Simulation summary

| Compound | System | Theory | Remark | Result |
|---|---|---|---|---|
| a-HfO₂ (6.7 OH/nm²) | diethylzinc adsorbed on a full inhibitor layer of aniline (bound by aniline + OH* → C6H6N* + H2O; 4.2 per nm²), 1.19 nm² periodic slab model | transition-state theory on ωB97M-V//r²SCAN+rVV10 | not checked against measurements; one patch of a glass that a learned potential made; with estimated vibrations | Arrhenius E_des for intact molecular desorption at 250 °C 0.56 eV; log10 of the molecular desorption rate constant in s⁻¹ at 150 °C 10.3; log10 of the molecular desorption rate constant in s⁻¹ at 250 °C 11.6; log10 of the molecular desorption rate constant in s⁻¹ at 350 °C 12.4 |
| Mo native oxide, modeled as a-MoO₃ with 4.1 OH/nm² | HfCl4 adsorbed on a full inhibitor layer of pyridine (bound by pyridine → C5H4N* + H*; 2.0 per nm²), less one molecule per cell,, 1.46 nm² periodic slab model | transition-state theory on r²SCAN+rVV10 | not checked against measurements; a better pose may have been missed; one patch of a glass that a learned potential made; with estimated vibrations | Arrhenius E_des for intact molecular desorption at 250 °C 1.77 eV; log10(A_des / s⁻¹) for molecular desorption at 250 °C 18.3; log10 of the molecular desorption rate constant in s⁻¹ at 150 °C -2.9; log10 of the molecular desorption rate constant in s⁻¹ at 250 °C 1.2; log10 of the molecular desorption rate constant in s⁻¹ at 350 °C 3.9 |
| clean W(110) | MoO2Cl2 adsorbed on a full inhibitor layer of butanethiol (bound by BuSH → C4H9S* + ½ H2; 6.1 per nm²), less one molecule per cell,, 1.48 nm² periodic slab model | transition-state theory on r²SCAN+rVV10 | not checked against measurements; it binds more strongly between the inhibitors; the adsorbed precursor is ionized, so this holds only at about one per cell; the reference layer relaxed to a lower form; with estimated vibrations | Arrhenius E_des for intact molecular desorption at 400 °C 0.91 eV; log10(A_des / s⁻¹) for molecular desorption at 400 °C 16.4; log10 of the molecular desorption rate constant in s⁻¹ at 250 °C 7.6; log10 of the molecular desorption rate constant in s⁻¹ at 400 °C 9.6; log10 of the molecular desorption rate constant in s⁻¹ at 550 °C 10.8 |
| TiN(111) covered by a complete O layer continuing the N sublattice, with H on one third of the O atoms | methoxo(methyl)bis(methylcyclopentadienyl)hafnium adsorbed, 1.62 nm² periodic slab model | transition-state theory on rev-vdW-DF2//r²SCAN+rVV10 | not checked against measurements | Arrhenius E_des for intact molecular desorption at 250 °C 1.03 eV; log10 of the molecular desorption rate constant in s⁻¹ at 150 °C 7.7; log10 of the molecular desorption rate constant in s⁻¹ at 250 °C 10.0; log10 of the molecular desorption rate constant in s⁻¹ at 350 °C 11.6; log10 of the molecular desorption rate constant in s⁻¹ at 450 °C 12.7 |
| OH-terminated α-cristobalite SiO₂(101) (single silanols, 4.9 OH/nm²) | (1-ethyl-1,4-cyclohexadiene)(ethylbenzene)ruthenium adsorbed, 1.63 nm² periodic slab model | transition-state theory on ωB97M-V//r²SCAN+rVV10 | not checked against measurements | Arrhenius E_des for intact molecular desorption at 250 °C 0.95 eV; log10 of the molecular desorption rate constant in s⁻¹ at 150 °C 7.3; log10 of the molecular desorption rate constant in s⁻¹ at 250 °C 9.5; log10 of the molecular desorption rate constant in s⁻¹ at 350 °C 11.0; log10 of the molecular desorption rate constant in s⁻¹ at 450 °C 12.0 |
| amorphous Si3N4 with 4.3 F and 4.3 NH per nm² | bis(ethylbenzene)molybdenum adsorbed, 1.16 nm² cell | transition-state theory on r²SCAN+rVV10 | not checked against measurements; a structure isn't fully relaxed; crowded by its periodic images; one patch of a glass that a learned potential made; the slab has a lower form | Arrhenius E_des for intact molecular desorption at 250 °C 0.83 eV; log10(A_des / s⁻¹) for molecular desorption at 250 °C 17.9; log10 of the molecular desorption rate constant in s⁻¹ at 150 °C 8.0; log10 of the molecular desorption rate constant in s⁻¹ at 250 °C 9.9; log10 of the molecular desorption rate constant in s⁻¹ at 350 °C 11.2; log10 of the molecular desorption rate constant in s⁻¹ at 450 °C 12.1 |
| amorphous Al2O3 with 7.2 OH per nm² | MoCl5 adsorbed on a full inhibitor layer of trimethoxy(phenyl)silane (bound by SiPh(OMe)3 + H* → SiC8H11O2* + CH4O; 1.8 per nm²), 1.11 nm² cell | transition-state theory on r²SCAN+rVV10 | not checked against measurements; one patch of a glass that a learned potential made; the slab has a lower form; with estimated vibrations | Arrhenius E_des for intact molecular desorption at 400 °C 1.01 eV; log10(A_des / s⁻¹) for molecular desorption at 400 °C 18.2; log10 of the molecular desorption rate constant in s⁻¹ at 250 °C 8.5; log10 of the molecular desorption rate constant in s⁻¹ at 400 °C 10.7; log10 of the molecular desorption rate constant in s⁻¹ at 550 °C 12.0 |
| (2×2)-O/Ru(0001) with 1/4 ML of O at hcp sites | HfCl4 adsorbed on a full inhibitor layer of (dimethylamino)trimethylsilane (bound by SiMe3(NMe2) → SiC3H9* + C2H6N*; 1.1 per nm²), 1.76 nm² periodic slab model | transition-state theory on optB88-vdW//r²SCAN+rVV10 | not checked against measurements; the inhibitors move aside, over an unknown barrier; with estimated vibrations | Arrhenius E_des for intact molecular desorption at 250 °C 1.86 eV; log10 of the molecular desorption rate constant in s⁻¹ at 150 °C -4.9; log10 of the molecular desorption rate constant in s⁻¹ at 250 °C -0.6; log10 of the molecular desorption rate constant in s⁻¹ at 350 °C 2.2 |
| amorphous WO3 with 4.1 OH per nm² (a model of tungsten's native oxide) | MoCl5 adsorbed on a full inhibitor layer of ethanol (bound by EtOH + OH* → C2H5O* + H2O; 3.4 per nm²), less one molecule per cell,, 1.46 nm² cell | transition-state theory on r²SCAN+rVV10 | not checked against measurements; one patch of a glass that a learned potential made; with estimated vibrations | Arrhenius E_des for intact molecular desorption at 400 °C 0.99 eV; log10(A_des / s⁻¹) for molecular desorption at 400 °C 17.7; log10 of the molecular desorption rate constant in s⁻¹ at 250 °C 8.1; log10 of the molecular desorption rate constant in s⁻¹ at 400 °C 10.3; log10 of the molecular desorption rate constant in s⁻¹ at 550 °C 11.6 |
| O-precovered Mo(110) (θ = 0.5 ML, threefold hollows, 2×1 structure) | tricarbonyl(trimethylenemethane)ruthenium adsorbed on a full inhibitor layer of (dimethylamino)trimethylsilane (bound by SiMe3(NMe2) → SiC3H9* + C2H6N*; 1.1 per nm²), less one molecule per cell,, 1.82 nm² periodic slab model | transition-state theory on rev-vdW-DF2//r²SCAN+rVV10 | not checked against measurements; with estimated vibrations | Arrhenius E_des for intact molecular desorption at 250 °C 0.53 eV; log10 of the molecular desorption rate constant in s⁻¹ at 150 °C 11.2; log10 of the molecular desorption rate constant in s⁻¹ at 250 °C 12.4 |
| bare cubic TaN(100), distorted | HfCl4 adsorbed on a full inhibitor layer of butylphosphonic acid (bound by BuPO3H2 → PC4H10O3* + ½ H2; 5.2 per nm²), 1.54 nm² cell | transition-state theory on optB88-vdW//r²SCAN+rVV10 | not checked against measurements; includes a change in the slab's buckling; the ideal slab's distortion is peculiar to this cell; with estimated vibrations | Arrhenius E_des for intact molecular desorption at 250 °C 0.50 eV; log10 of the molecular desorption rate constant in s⁻¹ at 150 °C 10.5; log10 of the molecular desorption rate constant in s⁻¹ at 250 °C 11.6; log10 of the molecular desorption rate constant in s⁻¹ at 350 °C 12.4 |
| GaN(0001), with OH on three in four of the top Ga atoms and H2O on the rest | tetrakis(dimethylamido)hafnium adsorbed, 1.05 nm² cell | transition-state theory on optB88-vdW//r²SCAN+rVV10 | not checked against measurements; a lower, reacted state exists; the polar slab has an unscreened field; the slab has a lower form | Arrhenius E_des for intact molecular desorption at 250 °C 1.08 eV; log10 of the molecular desorption rate constant in s⁻¹ at 150 °C 10.0; log10 of the molecular desorption rate constant in s⁻¹ at 250 °C 12.4 |
| clean Cu(110) | MoCl5 adsorbed on a full inhibitor layer of butanethiol (bound by BuSH → C4H9S* + ½ H2; 5.6 per nm²), less one molecule per cell,, 1.08 nm² periodic slab model | transition-state theory on rev-vdW-DF2//r²SCAN+rVV10 | not checked against measurements; it binds more strongly between the inhibitors; the adsorbed precursor is ionized, so this holds only at about one per cell; with estimated vibrations | Arrhenius E_des for intact molecular desorption at 400 °C 1.06 eV; log10 of the molecular desorption rate constant in s⁻¹ at 250 °C 6.6; log10 of the molecular desorption rate constant in s⁻¹ at 400 °C 8.9; log10 of the molecular desorption rate constant in s⁻¹ at 550 °C 10.3 |
| amorphous Ta₂O₅ with an OH density of 4.7 nm⁻² and an adsorbed O-Mo(C₆H₆)(C₆H₆·H)* left by O-H* + Mo(C₆H₆)₂ | H2 adsorbed, 1.27 nm² periodic slab model | transition-state theory on optB88-vdW//r²SCAN+rVV10 | not checked against measurements; one patch of a glass that a learned potential made; the slab has a lower form | Arrhenius E_des for intact molecular desorption at 250 °C 0.01 eV; log10 of the molecular desorption rate constant in s⁻¹ at 150 °C 12.4; log10 of the molecular desorption rate constant in s⁻¹ at 250 °C 12.5; log10 of the molecular desorption rate constant in s⁻¹ at 350 °C 12.5; log10 of the molecular desorption rate constant in s⁻¹ at 450 °C 12.4 |
| Si(100)-(2×1):H with one H per dimer atom | H2O adsorbed on a full inhibitor layer of butylphosphonic acid (bound by BuPO3H2 + H* → PC4H10O3* + H2; 5.1 per nm²), 1.18 nm² periodic slab model | transition-state theory on r²SCAN+rVV10 | this method missed its lab check on layers' densities and losses | Arrhenius E_des for intact molecular desorption at 250 °C 0.35 eV; log10(A_des / s⁻¹) for molecular desorption at 250 °C 16.2; log10 of the molecular desorption rate constant in s⁻¹ at 150 °C 12.0; log10 of the molecular desorption rate constant in s⁻¹ at 250 °C 12.9 |
| hydroxylated monoclinic ZrO2(-111), with 4.5 bridging OH per nm² | tricarbonyl(cycloheptatriene)molybdenum adsorbed, 1.33 nm² cell | transition-state theory on optB88-vdW//r²SCAN+rVV10 | not checked against measurements; a lower, reacted state exists; includes a rearrangement of the surface | Arrhenius E_des for intact molecular desorption at 250 °C 0.99 eV; log10 of the molecular desorption rate constant in s⁻¹ at 150 °C 6.7; log10 of the molecular desorption rate constant in s⁻¹ at 250 °C 9.0; log10 of the molecular desorption rate constant in s⁻¹ at 350 °C 10.5; log10 of the molecular desorption rate constant in s⁻¹ at 450 °C 11.6 |
| native oxide of Co metal (wurtzite CoO(0001) model, 5.7 bridging OH groups per nm²) | MoCl5 adsorbed on a full inhibitor layer of butylphosphonic acid (bound by BuPO3H2 → PC4H10O3* + H*; 2.8 per nm²), 1.40 nm² periodic slab model | transition-state theory on optB88-vdW//r²SCAN+rVV10 | not checked against measurements; this method nearly closes the oxide's gap; with estimated vibrations | Arrhenius E_des for intact molecular desorption at 400 °C 1.96 eV; log10 of the molecular desorption rate constant in s⁻¹ at 250 °C -1.5; log10 of the molecular desorption rate constant in s⁻¹ at 400 °C 2.8; log10 of the molecular desorption rate constant in s⁻¹ at 550 °C 5.4 |
| Si₀.₅Ge₀.₅(100)-(2×1) with the dangling bond of each dimer atom saturated by one H | bis(ethylcyclopentadienyl)ruthenium adsorbed, 1.22 nm² periodic slab model | transition-state theory on optB88-vdW//r²SCAN+rVV10 | not checked against measurements; one random arrangement of the alloy | Arrhenius E_des for intact molecular desorption at 250 °C 0.75 eV; log10 of the molecular desorption rate constant in s⁻¹ at 150 °C 8.3; log10 of the molecular desorption rate constant in s⁻¹ at 250 °C 10.0; log10 of the molecular desorption rate constant in s⁻¹ at 350 °C 11.1; log10 of the molecular desorption rate constant in s⁻¹ at 450 °C 11.9 |